Calculated properties

With r²SCAN, we obtain for a chemically disordered alloy of LaPd$_{0.5}$Y$_{0.5}$O$_3$ (Pnma, no. 62) a heat of formation of -2.94 eV atom⁻¹.